Computed values

GAM predicts that Nb6NiAu (space group Pm-3) has a DOS near E$_F$ (about ±0.4 eV) of 1.211 states/eV per atom. DFT-LDA gives CdAu$_2$MgBa (space group C2, no. 5) a DOS near E$_F$ (about ±0.4 eV) of 0.471 states/eV per atom. DFT-LDA gives Zr2IrNiGe4 (space group Pm) a DOS near E$_F$ (about ±0.4 eV) of 0.415 states/eV per atom. MS-B86bl predicts that rock-salt GaAs (space group Fm-3m) has a DOS near E$_F$ (about ±0.4 eV) of 0.477 states/eV per atom. HISS predicts that the F$_\text{S}$ defect (site 7 of 7) in ReW$_3$S$_7$Se (space group P3m1, no. 156) (1 in 21) has a DOS near E$_F$ (about ±0.4 eV) of 0.221 states/eV per atom. DFT-LDA predicts that the Zr$_\text{Ta}$ defect in Ru$_6$NbTa$_2$Ti$_3$ (space group P-3m1, no. 164) (1 in 8) has a DOS near E$_F$ (about ±0.4 eV) of 1.050 states/eV per atom. r²SCAN+rVV10 predicts that NiTaP (space group Pnma, no. 62) has a DOS near E$_F$ (about ±0.4 eV) of 0.302 states/eV per atom. HSE06 hybrid DFT predicts that the neutral V$_\text{Pt}$ defect (5-fold site) in Al$_4$NiPt$_3$La$_2$ (space group P-4m2, no. 115) (30-atom cell) has a DOS near E$_F$ (about ±0.4 eV) of 0.575 states/eV per atom. HSE06 hybrid DFT predicts that the neutral Mg$_\text{i}$ defect in Al$_3$CuMg$_3$Ge$_2$ (space group P31m, no. 157) (27-atom cell) has a DOS near E$_F$ (about ±0.4 eV) of 0.211 states/eV per atom. GFN1-xTB (tight binding) predicts that Mo$_2$WNbSe$_8$ (space group Cm, no. 8) has a DOS near E$_F$ (about ±0.4 eV) of 0.465 states/eV per atom. SCAN+rVV10 gives the neutral Sc$_\text{Al}$ defect in AlIrSc$_2$ (space group P4/mmm, no. 123) (32-atom cell) a DOS near E$_F$ (about ±0.4 eV) of 0.584 states/eV per atom. r²SCAN+D3(BJ) predicts that a neutral Sn-on-Hf antisite in HfSnSe2Te2 (space group P-3m1) (24-atom cell) has a DOS near E$_F$ (about ±0.4 eV) of 0.190 states/eV per atom. HISS gives Al$_6$Rh$_2$Co$_3$Pt (space group Amm2, no. 38) a DOS near E$_F$ (about ±0.4 eV) of 0.232 states/eV per atom and a maximum atom-resolved spin moment of 1.617 Bohr magnetons. DFT (PBEsol) gives Sn$_5$AgAu$_6$ (space group Pm, no. 6) a DOS near E$_F$ (about ±0.4 eV) of 0.357 states/eV per atom. r2SCAN meta-GGA gives AgRuO$_3$ (space group Pmmm, no. 47) a DOS near E$_F$ (about ±0.4 eV) of 0.549 states/eV per atom. HISS predicts that the P$_\text{Se}$ defect (site 3 of 3) in TiZr$_2$Se$_3$Te$_3$ (space group P3m1, no. 156) (1 in 12) (remark: doubtful: the average over energy may be far from the value at the Fermi level itself, and can even change the other way) has a DOS near E$_F$ (about ±0.4 eV) of 0.128 states/eV per atom. HSE06 hybrid DFT gives the neutral V$_\text{O}$ defect (5-fold site) in ZnCuBa$_2$O$_4$ (space group P4/mmm, no. 123) (32-atom cell) a DOS near E$_F$ (about ±0.4 eV) of 0.079 states/eV per atom. r²SCAN+rVV10 gives GaNiPdMn (space group I-4m2, no. 119) a DOS near E$_F$ (about ±0.4 eV) of 0.376 states/eV per atom, a spin polarisation in the vicinity of the Fermi level of -3.05 % and a maximum atom-resolved spin moment of 3.905 Bohr magnetons. HSE06 hybrid DFT gives Ga$_4$Pd$_2$RhBa (space group R-3m, no. 166) a DOS near E$_F$ (about ±0.4 eV) of 0.350 states/eV per atom. HSE06+D3(BJ) predicts that Hf4S3Se3Te2 (space group P3m1) has a DOS near E$_F$ (about ±0.4 eV) of 0.127 states/eV per atom. r2SCAN meta-GGA predicts that RuGdO$_4$ (space group P2$_1$/c, no. 14) (remark: not the ground state) has a DOS near E$_F$ (about ±0.4 eV) of 0.243 states/eV per atom, a spin polarisation in the vicinity of the Fermi level of 52.87 % and a maximum atom-resolved spin moment of 6.770 Bohr magnetons. r²SCAN+rVV10 gives CSi$_3$ (space group Pmmn, no. 59) a DOS near E$_F$ (about ±0.4 eV) of 0.072 states/eV per atom. r2SCAN meta-GGA gives Zr substituting for V in V3Ni (space group Pm-3n) (1 in 24) a DOS near E$_F$ (about ±0.4 eV) of 1.215 states/eV per atom. HSE06 hybrid DFT predicts that SrRhPF (space group P4/nmm) has a DOS near E$_F$ (about ±0.4 eV) of 0.370 states/eV per atom. r²SCAN+D3(BJ)-ATM predicts that the neutral V$_\text{C}$ defect (next to 3 Mo and 3 Ti) in Mo$_2$Ti$_2$C$_3$ (space group R-3m, no. 166) (28-atom cell) has a DOS near E$_F$ (about ±0.4 eV) of 0.387 states/eV per atom. DFT (PBEsol) gives the W$_\text{Zr}$ defect in Pt$_9$FeZr$_2$ (space group P4/mmm, no. 123) (1 in 4) (remark: not the ground state) a DOS near E$_F$ (about ±0.4 eV) of 0.693 states/eV per atom, a spin polarisation in the vicinity of the Fermi level of -44.47 %, a net μ$_{spin}$ per cell of 9.155 Bohr magnetons and a maximum atom-resolved spin moment of 3.422 Bohr magnetons. optB86b-vdW gives PtZrHfTe$_6$ (space group P3m1, no. 156) a DOS near E$_F$ (about ±0.4 eV) of 0.299 states/eV per atom. r2SCAN meta-GGA predicts that the Mn$_\text{Cr}$ defect (next to 8 Au and 4 Cr) in Au$_5$Cr$_3$ (space group Cmmm, no. 65) (1 in 12) (remark: not the ground state) has a DOS near E$_F$ (about ±0.4 eV) of 0.517 states/eV per atom, a spin polarisation in the vicinity of the Fermi level of 34.20 %, a net μ$_{spin}$ per cell of 51.71 Bohr magnetons and a maximum atom-resolved spin moment of 4.325 Bohr magnetons. r²SCAN+D3(BJ)-ATM predicts that the Al$_\text{Ga}$ defect (11-fold site) in Ga$_6$Pd$_4$Ca (space group P-6m2, no. 187) (16.7% Al) has a DOS near E$_F$ (about ±0.4 eV) of 0.337 states/eV per atom. SOGGA gives the neutral Sn$_\text{i}$ defect in ordered BaMg$_2$Sn$_{1.5}$Ge$_{0.5}$ (space group P-4m2, no. 115) (30-atom cell) a DOS near E$_F$ (about ±0.4 eV) of 0.262 states/eV per atom. DFT-LDA gives the neutral V$_\text{Pd}$ defect in ordered Mg$_{0.5}$Zn$_{0.5}$Pd (space group I4/mmm, no. 139) (32-atom cell) a DOS near E$_F$ (about ±0.4 eV) of 0.284 states/eV per atom. HSE06 hybrid DFT gives the neutral V$_\text{Nb}$ defect in NbScSi (space group P4/nmm, no. 129) (24-atom cell) (remark: doubtful: the average over energy may be far from the value at the Fermi level itself, and can even change the other way) a DOS near E$_F$ (about ±0.4 eV) of 0.534 states/eV per atom.